DFT results

We ran DFT-r2SCAN on AgIn₂NiBiSb (C2) and found that its a-axis length is 5.634 Å, its unit cell dimension b is 9.934 Å, its c-axis lattice parameter is 5.427 Å, its density ρ is 9.146 g/cm3, its average nearest-neighbor distance is 2.864 Å and its angle β between the conventional lattice vectors a and c is 119.7 degrees.